## RuTe2, (010) film, roughly 13 Å in thickness, outermost Te sites occupied by S
r2SCAN results
CBM depth below vacuum: 4.76 eV

## AlGaNAs (P3m1), (11-20)-oriented surface, 3.6 Å thick layer
LDA+SOC results
CBM depth below vacuum: 3.50 eV

## ordered In0.5Ga0.5Se (R3m), sheet, 2-layer slab
PBEsol+D3(BJ) results
remark: doubtful
CBM depth below vacuum: 4.78 eV

## BiSbTe3 (R3m), sheet, 2 layers
HSE06@PBE results
remark: doubtful
CBM depth below vacuum: 4.14 eV

## InNaSe2 (R-3m), (11-20)-oriented surface, 7.9 Å thick layer
HSE06 results
CBM depth below vacuum: 3.28 eV

## CaLi2SiO4 (I-42m), (100)-oriented surface, 12.6 Å thick layer
HSE06@PBE results
remark: doubtful: the cell may not be fully relaxed
CBM depth below vacuum: 2.61 eV

## Li2GeO3 (Cmc2_1), (110)-oriented surface, 9.5 Å thick layer
HSE06@PBE results
CBM depth below vacuum: 2.09 eV

## Al2Ga2SiO8 (C2/m), (001)-oriented surface, 22.4 Å thick layer
PBE0 results
CBM depth below vacuum: 3.86 eV

## Pb3SnS2Se2, sheet
WC results
remark: doubtful
CBM depth below vacuum: 3.25 eV

## AlSb, (110)-oriented surface, 8.7 Å thick layer
PBE results
CBM depth below vacuum: 4.08 eV
observed: electron affinity = 3.65 eV (single crystal, (110) face, photoelectric threshold minus gap)

## Sc4InN5 (C2/m), (100) surface, 18.4 Å film
r2SCAN+D3(BJ) results
CBM depth below vacuum: 3.26 eV

## ordered PbSe0.2Te0.8 (I4/mmm), (110)-oriented surface, 12.8 Å thick layer
PBEsol results
CBM depth below vacuum: 3.71 eV

## rhombohedral Al4C3, (11-20)-oriented surface, 5.0 Å thick layer
PBE results
CBM depth below vacuum: 4.37 eV

## ordered Si0.5Ge0.5 (P3m1), (11-20)-oriented surface, 4.0 Å slab, dangling bonds saturated with H
LDA results
CBM depth below vacuum: 3.05 eV

## LaTeF (P4/nmm), (100) surface, 6.4 Å film
PBE+D3(BJ) results
CBM depth below vacuum: 3.28 eV

## SnHfSe4 (C2/m), sheet, 2-layer slab
PBE+D3(BJ) results
CBM depth below vacuum: 5.21 eV